First-principles data

When MoOCp adsorbed on Mo(111) is calculated with optB88-vdW//rev-vdW-DF2 (remark: the same calculation in rev-vdW-DF2 missed its lab check), the formation energy referenced to solid Mo and gas-phase CH4, H2O and H2 is 2.28 eV. We ran r2SCAN+rVV10//rev-vdW-DF2 on CCHCHC(CH)CHC* on Ru(0001) (remark: the same calculation in rev-vdW-DF2 missed its lab check) and found that its formation energy relative to CH4(g) and H2(g) is 6.86 eV. When AlClI3 adsorbed on NiAl(110) exposing both Al and Ni atoms is calculated with optB88-vdW//rev-vdW-DF2 (remark: the same calculation in rev-vdW-DF2 missed its lab check; an adsorbate has partly split), the formation energy referenced to solid Al and gas-phase HCl, HI and H2 is -6.47 eV. We ran r2SCAN+rVV10//rev-vdW-DF2 on AlHF* on Rh(111) (remark: the same calculation in rev-vdW-DF2 missed its lab check; a bond is so stretched that an adsorbate may be little more than its pieces; the slab's lower magnetic state isn't used) and found that its formation energy relative to Al(s) and HF(g) is -3.84 eV. When self-trapped holes (a peroxide at charge +2) in amorphous In-Ga-Zn oxide (In:Ga:Zn = 5:1:3) (on atoms within a few Å of an O site at the top of the valence band, originally bonded to Zn at 2.00 Å, In at 2.09 Å, In at 2.14 Å, Fermi level at the conduction band minimum, against the perfect film) is calculated with r2SCAN meta-GGA (remark: a learned potential made the glass; not checked against measurements, and a related check on crystals missed; one site in one model), the energy of formation for charge state +2 is 2.18 eV. When interstitial oxygen in amorphous InGaZnO4 quenched at 3 K/ps (at a site where it rests at charge 0 as a peroxide ion, with O bonded to Ga at 2.06 Å, In at 2.37 Å, In at 2.44 Å, and O bonded to Ga at 1.86 Å, In at 2.44 Å, Fermi level at the conduction band minimum, against ½O2) is calculated with r2SCAN meta-GGA (remark: a learned potential made the glass; not checked against measurements, and a related check on crystals missed; one site in one model), the energy of formation for charge state -2 is -0.80 eV. We ran r2SCAN+rVV10//rev-vdW-DF2 on CH2CCCHCHCH adsorbed on Al/Ir-terminated IrAl(110) (remark: the same calculation in rev-vdW-DF2 missed its lab check) and found that its formation energy relative to CH4(g) and H2(g) is 7.09 eV. We ran RPBE//rev-vdW-DF2 on Ti(NH)I2 adsorbed on TiN(100) exposing both N and Ti atoms (remark: the same calculation in rev-vdW-DF2 missed its lab check) and found that its formation energy referenced to solid Ti and gas-phase HI, NH3 and H2 is -3.77 eV. We ran rev-vdW-DF2 on CH3NCH adsorbed on Co(0001) (remark: this method missed its lab check) and found that its ΔE_form with CH4, NH3 and H2 gases as the energy reference is 1.77 eV. We ran RPBE//rev-vdW-DF2 on CH3C(C)(CH3)NH2* on Ni(111) (remark: the same calculation in rev-vdW-DF2 missed its lab check) and found that its ΔE_form with CH4, NH3 and H2 gases as the energy reference is 4.48 eV. We ran RPBE//rev-vdW-DF2 on CCHCHCC* on Ir(211) (remark: the same calculation in rev-vdW-DF2 missed its lab check) and found that its formation energy relative to CH4(g) and H2(g) is 6.72 eV. We ran rev-vdW-DF2 on SiI2N(C(CH3)(NCH3))(CH3) adsorbed on Co/Si-terminated CoSi(100) (remark: this method missed its lab check) and found that its formation energy against CH4(g), NH3(g), SiH4(g), HI(g) and H2(g) is -0.42 eV. We ran r2SCAN+rVV10//rev-vdW-DF2 on CHCHCHC(ads) on Si-terminated TiSi2(111), C54 phase (remark: the same calculation in rev-vdW-DF2 missed its lab check; the surface itself rearranges) and found that its formation energy relative to CH4(g) and H2(g) is 5.27 eV. We ran optB88-vdW//rev-vdW-DF2 on Al(N(CH3)2)(EtCp) adsorbed on Al-terminated RuAl(100) (remark: the same calculation in rev-vdW-DF2 missed its lab check) and found that its formation energy referenced to solid Al and gas-phase CH4, NH3 and H2 is 6.50 eV. When CH2NC(CH3)NCH2 adsorbed on Ni-terminated δ-Ni2Si(100) (axes b < a < c) is calculated with optB88-vdW//rev-vdW-DF2 (remark: the same calculation in rev-vdW-DF2 missed its lab check), the ΔE_form with CH4, NH3 and H2 gases as the energy reference is 4.17 eV. We ran HISS on interstitial Cl in amorphous In-Ga-Zn oxide (In:Ga:Zn = 1:3:6) (at a site where it rests at charge -1 as a chloride ion, with Cl bonded to Zn at 2.36 Å, Zn at 2.51 Å, Fermi level at the conduction band minimum, against ½Cl2) (remark: a learned potential made the glass; not checked against measurements; one site in one model) and found that its energy of formation for charge state -1 is -1.96 eV. We ran r2SCAN meta-GGA on O_i defect in amorphous In-Ga-Zn oxide, cation ratio In:Ga:Zn = 1:1:2 (at a site where it rests at charge 0 as a peroxide ion, with O bonded to Ga at 1.89 Å, Ga at 1.97 Å, and O bonded to Zn at 2.10 Å, In at 2.14 Å, Fermi level at the conduction band minimum, against ½O2) (remark: a learned potential made the glass; not checked against measurements, and a related check on crystals missed; one site in one model; includes a lasting rearrangement of the glass) and found that its energy of formation for charge state -2 is -0.99 eV. We ran RPBE//rev-vdW-DF2 on CCHCHCHC adsorbate on Mo5Si3(110), Si-terminated (remark: the same calculation in rev-vdW-DF2 missed its lab check) and found that its formation energy relative to CH4(g) and H2(g) is 7.25 eV. We ran rev-vdW-DF2 on WCl adsorbed on Si-terminated t-WSi2(112) (remark: this method missed its lab check) and found that its formation energy E_f with respect to solid tungsten and gaseous HCl and H2 is -1.04 eV. When SiHF adsorbed on Ni/Si-terminated NiSi(010) (axes b < a < c) is calculated with r2SCAN+rVV10//rev-vdW-DF2 (remark: the same calculation in rev-vdW-DF2 missed its lab check), the ΔE_form with HF, SiH4 and H2 gases as the energy reference is -2.54 eV. We ran r2SCAN meta-GGA on N on O's site in amorphous In-Ga oxide (In:Ga = 1:2) (at an O site originally bonded to Ga at 1.94 Å, Ga at 1.97 Å, In at 2.19 Å, Fermi level at the conduction band minimum, against ½N2 and ½O2) (remark: a learned potential made the glass; not checked against measurements, and a related check on crystals missed; a single hole may be bound too weakly; one site in one model) and found that its energy of formation for charge state 0 is 4.71 eV. When TiHCpCl2 adsorbed on Al-terminated Al3Ti(110) is calculated with optB88-vdW//rev-vdW-DF2 (remark: the same calculation in rev-vdW-DF2 missed its lab check), the formation energy referenced to solid Ti and gas-phase CH4, HCl and H2 is 0.32 eV. We ran HISS on a-ZrO2/a-Al2O3 interface with a nearby oxygen vacancy (distance to interface 2 = 1.1 Å, in a-Al2O3, neighbors 2 × Al, 1 × Zr, EF − E_VBM(a-ZrO2) = 0, μ from the O2 molecule) (remark: one site in one model; a lower structure may be missing; not checked against measurements) and found that its formation energy for a defect charge of +2 is -2.65 eV. When atomic C adsorbed on Mo/Si-terminated tetragonal MoSi2(110) is calculated with RPBE//rev-vdW-DF2 (remark: the same calculation in rev-vdW-DF2 missed its lab check), the formation energy relative to CH4(g) and H2(g) is 1.77 eV. We ran optB88-vdW//rev-vdW-DF2 on Ni(CH2CCH2) adsorbed on Si-terminated NiSi2(111) (remark: the same calculation in rev-vdW-DF2 missed its lab check) and found that its formation energy E_f with respect to solid nickel and gaseous CH4 and H2 is 2.73 eV. When self-trapped holes (peroxide, charge state +2) in amorphous In-Ga-O (In:Ga = 3:1) (in a few-Å radius around an O site at the VB edge (original nearest neighbors Ga 1.90 Å, In 2.13 Å, In 2.18 Å), EF at the CB edge, perfect film as reference) is calculated with r2SCAN meta-GGA (remark: a learned potential made the glass; not checked against measurements, and a related check on crystals missed; one site in one model; includes a lasting rearrangement of the glass), the energy of formation for charge state +2 is 2.13 eV. When substitutional Cl at the O site in a-InGaZnO with In:Ga:Zn = 2:3:1 (on the oxygen site formerly bound to gallium at 1.86 Å, zinc at 2.05 Å and indium at 2.10 and 2.30 Å, Fermi energy at the conduction band edge, with respect to ½Cl2 and ½O2) is calculated with HISS (remark: a learned potential made the glass; not checked against measurements; one site in one model; the ion has left its site, so it's more like an interstitial near a neutral vacancy), the energy of formation for charge state -1 is 3.43 eV. We ran r2SCAN+rVV10//rev-vdW-DF2 on CH3NC(CH3)NCH adsorbed on CoAl(110) exposing both Al and Co atoms (remark: the same calculation in rev-vdW-DF2 missed its lab check; the slab's lower magnetic state isn't used) and found that its ΔE_form with CH4, NH3 and H2 gases as the energy reference is 3.96 eV. We ran HISS on interstitial C near the interfaces of SiO2 on 4H-SiC(0001) and (000-1) (0.6 Å into the amorphous SiO2 from interface 2, the C face, (000-1), of 4H-SiC against SiO2, bonded to 1 C + 2 O at charge +2, bonded to 1 C + 1 H + 1 O + 1 Si at charge -2, Fermi level at the VBM of 4H-SiC, against graphite) (remark: one site in one model; not checked against measurements) and found that its formation energy for a defect charge of +2 is 0.54 eV. When the hydrogen interstitial (H_i) in the vicinity of the monolayer WSe2/a-HfO2 interface (6.7 Å into the amorphous HfO2 from interface 2, bonded to 1 O at charge +1, bonded to 2 Hf at charge -1, Fermi level at the VBM of monolayer WSe2, against H2 molecules) is calculated with HSE06+D3(BJ) (remark: one site in one model; not checked against measurements), the formation energy for a defect charge of +1 is -0.78 eV and the formation energy for a defect charge of -1 is 2.06 eV. When CH3CH2CH2CH2* on Pt(111) is calculated with optB88-vdW//rev-vdW-DF2 (remark: the same calculation in rev-vdW-DF2 missed its lab check), the formation energy relative to CH4(g) and H2(g) is 1.68 eV. We ran DD-PBE0 on F_i defect in amorphous Ga-Zn oxide, cation ratio Ga:Zn = 1:2 (site occupied as fluoride at defect charge -1, Zn cations 2.03, 2.04 and 2.20 Å from F, electron chemical potential at the CBM, ½F2 reference state) (remark: a learned potential made the glass; not checked against measurements; one site in one model) and found that its energy of formation for charge state -1 is -4.41 eV.